First-principles data

With DD-PBE0 on HSE06 geometries, we obtain for the vacancy–antimony complex (V_Si–Sb_Si) in diamond cubic Si (charge 0, spin 1/2, about Cs symmetry, nucleus: Si with 3 Si at 2.36 to 2.50 Å, 3.67 Å from the atom with the most spin, mean of 2 alike) (remark: the ground state is unsure) a net spin on the atom (in its Voronoi cell) of 0.021 electrons.